First-principles data

Compound  Space group  Theory  Remark  Result
Cs2GeClBr5  No. 107  PET-OMAD-S+D3(BJ) (machine-learned potential)  without LO-TO splitting  highest-frequency Γ mode without LO–TO splitting 273 cm⁻¹
Fe2GaB2  No. 65  DFT (LDA)  -  DOS within ~0.2 eV of E_F 0.598 states/eV per atom; near-E_F spin polarization -12.58 %; largest atomic spin magnetic moment 1.182 μ_B